DFT results

Crystal; Case; Theory; Remark; Result
[CH3][N]1[SiH]2[N]([CH3])[C]12[CH3] adsorbed on Co(0001); -; rev-vdW-DF2; some starts fell apart, so it may be short-lived; "smallest bond length between Si of the adsorbate and Co of the surface 2.18 angstrom; smallest bond length between H of the adsorbate and Co of the surface 1.57 angstrom; longest carbon-nitrogen bond length in the adsorbate 1.44 angstrom; d(N–Si) in the adsorbate 1.86 angstrom; d(Si–H) in the adsorbate 1.78 angstrom; d(Si–C) in the adsorbate 2.32 angstrom"
SiH4 on Co/Si-terminated CoSi(100) at an initial Co adatom coverage of 20.5 × 10¹⁴ cm⁻²; in-plane cell area 1.17 nm²; rev-vdW-DF2; it may split as it lands; "smallest bond length between Si of the adsorbate and Co of the surface 2.29 angstrom; smallest bond length between H of the adsorbate and Co of the surface 1.54 angstrom; longest silicon-hydrogen bond length in the adsorbate 1.78 angstrom"
cyclo[CH(SiH2)CHCHCHCH] adsorbate on the Si-terminated (111) surface of CoSi2; -; rev-vdW-DF2; -; "smallest bond length between Si of the adsorbate and Co of the surface 2.31 angstrom; shortest adsorbate-surface Si-Si bond length 2.70 angstrom; smallest bond length between C of the adsorbate and Co of the surface 2.16 angstrom; smallest bond length between C of the adsorbate and Si of the surface 2.25 angstrom; longest silicon-hydrogen bond length in the adsorbate 1.51 angstrom; d(Si–C) in the adsorbate 1.98 angstrom"